Calculated properties

* SrPdZn2Si (Imm2): r²SCAN size of the Pd NMR quadrupolar coupling CQ 116 MHz, maximum palladium nuclear quadrupole resonance (NQR) frequency 31.6 MHz, EFG Vzz (Si) 2.22 ×10²¹ V/m², ηQ(Si) 0.01
* Y2VPt9 (#123): r²SCAN Y 4d orbital occupancy per atom 2.2, Y 4d-band center vs. EF (occupied states) -3.49 eV, V 3d orbital occupancy per atom 3.7, V 3d-band center vs. EF (occupied states) -2.29 eV, Pt 5d orbital occupancy per atom 9.0, Pt 5d-band center vs. EF (occupied states) -3.32 eV
* BaPdAuSb2 (#11): r2SCAN+rVV10 free-carrier plasma energy without interband screening 3.83 eV, smallest principal Drude plasma energy ħω_p 2.83 eV, lowest plasmon energy 11.85 eV, plasmonic quality factor −ε1/ε2 at 633 nm 0.01, total solar absorptance of an opaque surface 44 %, visible transmittance T_vis at a film thickness of 10 nm 38 %
* Fe2Pd8Pt (#12): r²SCAN mean Bader charge on iron atoms 0.83 e, mean Bader charge on palladium atoms -0.17 e, mean Bader charge on platinum atoms -0.27 e
* Cs2Sn2O3 (#62): r2SCAN+rVV10 shifted to the HSE06 gap n (E ∥ a, λ = 589 nm) 2.01, n (E ∥ b, λ = 589 nm) 2.10, refractive index for 589 nm light polarised parallel to the c-axis 2.05
* SrCd5Cl12 (#12): r2SCAN+rVV10 electron effective mass 0.43 m_e
* La3RhIn3Pb2 (#189): r²SCAN imaginary part of the interband dielectric function at 0.5 eV 15, imaginary part of the interband dielectric function at 0.75 eV 21, imaginary part of the interband dielectric function at 1 eV 26, imaginary part of the interband dielectric function at 1.25 eV 32, imaginary part of the interband dielectric function at 1.5 eV 25, imaginary part of the interband dielectric function at 2 eV 20
* Zr4RhPt (I422): r²SCAN imaginary part of the interband dielectric function at 0.5 eV 93, imaginary part of the interband dielectric function at 0.75 eV 71, imaginary part of the interband dielectric function at 1 eV 41, imaginary part of the interband dielectric function at 1.25 eV 35, imaginary part of the interband dielectric function at 1.5 eV 32, imaginary part of the interband dielectric function at 2 eV 23
* LiAc3Co2O9 (#164): r2SCAN+U size of the Co NMR quadrupolar coupling CQ 131 MHz, maximum cobalt nuclear quadrupole resonance (NQR) frequency 28.0 MHz
* La2MgIn8 (#123): r²SCAN R(450 nm) 67 %, R(550 nm) 74 %, R(633 nm) 74 %, R(650 nm) 74 %
* TiTaN (#156): r²SCAN volume-normalized absorption cross section of a small nanosphere in water (400–700 nm) 14 μm²/μm³, volume-normalized absorption cross section of a small nanosphere in water (700–1350 nm) 5.0 μm²/μm³
* Cu2GaF6 (#58): r2SCAN+U EFG Vzz (Cu) -11.2 ×10²¹ V/m², ηQ(Cu) 0.06, size of the Cu NMR quadrupolar coupling CQ 59.7 MHz, maximum copper nuclear quadrupole resonance (NQR) frequency 29.9 MHz, EFG Vzz (Ga) 2.06 ×10²¹ V/m², ηQ(Ga) 0.18